DFT results

* Mn2OSe (R-3m): PET-OMat-S (machine-learned potential) lowest optical-branch frequency at the BZ center (negative for an imaginary mode) 87.79 cm⁻¹
* SbScSe2Te (P2/m): PET-MAD-S 1.6+D3(BJ) (machine-learned potential) lowest optical-branch frequency at the BZ center (negative for an imaginary mode) 57.67 cm⁻¹
* GaAlP2 (R3m), +2.4% shear strain between [0001] and [1-100]: GFN1-xTB (tight binding) lowest optical-branch frequency at the BZ center (negative for an imaginary mode) 65.65 cm⁻¹
* As2CrV (P-3m1): PET-OMat-S (machine-learned potential) lowest optical-branch frequency at the BZ center (negative for an imaginary mode) 178.3 cm⁻¹
* NaTl-type LiZn (Fd-3m): SevenNet-l3i5 (machine-learned potential) lowest optical-branch frequency at the BZ center (negative for an imaginary mode) 98.91 cm⁻¹
* CuAu-I ordered In0.5Ga0.5As, at 3 GPa: DFT-LDA lowest optical-branch frequency at the BZ center (negative for an imaginary mode) 44.53 cm⁻¹
* InBSb2 (P3m1): PET-OMat-S (machine-learned potential) lowest optical-branch frequency at the BZ center (negative for an imaginary mode) 21.82 cm⁻¹
* AlInPt (F-43m), +1.2% equibiaxial strain in (001): PET-OMat-S (machine-learned potential) lowest optical-branch frequency at the BZ center (negative for an imaginary mode) 149.8 cm⁻¹
* ordered ZnS0.25Se0.25Te0.5 (Pm): PET-OMat-S+D3(BJ) (machine-learned potential) lowest optical-branch frequency at the BZ center (negative for an imaginary mode) 24.43 cm⁻¹
* C5Nb2V3 (I4/mmm): PET-MAD-S 1.6 (machine-learned potential) lowest optical-branch frequency at the BZ center (negative for an imaginary mode) 94.82 cm⁻¹
* Mo2W (P-3m1), ε_[0001] = +1.2%, uniaxial: PET-OMAD-S (machine-learned potential) lowest optical-branch frequency at the BZ center (negative for an imaginary mode) 175.8 cm⁻¹
* InN3Sc2 (P-3m1), at the lattice parameters of YSc2N3: MACE-MPA-0 (machine-learned potential) lowest optical-branch frequency at the BZ center (negative for an imaginary mode) 80.37 cm⁻¹
* dicalcium iron hexahydride (Fm-3m): GGA-PBEsol lowest optical-branch frequency at the BZ center (negative for an imaginary mode) 214.5 cm⁻¹
* molybdenum(IV) sulfide, 2D sheet, both in-plane lattice constants changed by +0.8%: REBO (force field) lowest optical-branch frequency at the BZ center (negative for an imaginary mode) 282.1 cm⁻¹
* hcp elemental silver (P6_3/mmc): r2SCAN meta-GGA lowest optical-branch frequency at the BZ center (negative for an imaginary mode) 68.03 cm⁻¹
* CHf5N4 (I4/m): MACE-MPA-0 (machine-learned potential) lowest optical-branch frequency at the BZ center (negative for an imaginary mode) 110.5 cm⁻¹
* B4GaN3P2 (R3m): GFN1-xTB (tight binding) lowest optical-branch frequency at the BZ center (negative for an imaginary mode) 107.4 cm⁻¹
* cubic perovskite potassium trifluoronickelate, +1.6% equibiaxial strain in (001): r2SCAN meta-GGA (remark: doubtful) lowest optical-branch frequency at the BZ center (negative for an imaginary mode) 151.8 cm⁻¹
* lead titanium oxide (Pm-3m), at the lattice parameters of PbSnO3: GGA-PBE lowest optical-branch frequency at the BZ center (negative for an imaginary mode) -329.9 cm⁻¹, ⟨ε_∞⟩ 8.928, n_∞ (orientational average) 2.988, optical anisotropy Δn (n_e − n_o) 0.000 [observed: unstrained PbTiO3 (P4mm): electronic permittivity 6.25; unstrained PbTiO3 (tetragonal, P4mm): refractive index 2.75 (at 589 nm)]
* AlCu (P4/mmm), +1% equibiaxial strain in (110): GGA-PBE lowest optical-branch frequency at the BZ center (negative for an imaginary mode) 207.4 cm⁻¹
* PdSi2Ti (Pmc2_1): SevenNet-l3i5 (machine-learned potential) (remark: doubtful: it relaxed to a cell whose proportions differ from the given one's by over 8%) lowest optical-branch frequency at the BZ center (negative for an imaginary mode) 69.56 cm⁻¹
* nickel disilicide (Fm-3m), ε_[001] = -3%, uniaxial: GGA-PBE lowest optical-branch frequency at the BZ center (negative for an imaginary mode) 295.2 cm⁻¹
* KLaTi2O6 (Amm2): r2SCAN meta-GGA lowest optical-branch frequency at the BZ center (negative for an imaginary mode) 32.95 cm⁻¹, ⟨ε_∞⟩ 5.772, n_∞ (orientational average) 2.402
* SeTe2Zn3 (Cmc2_1): Stillinger-Weber (force field) lowest optical-branch frequency at the BZ center (negative for an imaginary mode) 56.58 cm⁻¹